DFT results

HISS gives Hf2NbTe6 [P-31m] a density of states N(E) averaged over approximately E_F ± 0.4 eV of 0.385 states/eV per atom.